Al6P2As3Sb in P3m1, neutral Al vacancy (site 5 of 6), 48-atom cell, from the pure elements by DFT (PBEsol) (remark: doubtful) → formation enthalpy 3.07 eV
MgCd5S4Te2 in P3m1, neutral Te vacancy (next to 1 Cd and 3 Mg), 36-atom cell, from the pure elements by optB88-vdW (remark: doubtful: it includes the strain energy of another functional's geometry) → formation enthalpy 2.34 eV
tetragonal AgCuAl3 in I4mm, No. 107, neutral Cu_{Ag}, 45-atom simulation cell, with respect to the elemental phases by DFT-LDA (remark: doubtful: it includes the strain energy of another functional's geometry) → formation enthalpy 0.07 eV
rhombohedral InGa3P3As in R3m, No. 160, neutral As_{In}, 32-atom simulation cell, with respect to the elemental phases by r²SCAN+rVV10 → formation enthalpy 1.63 eV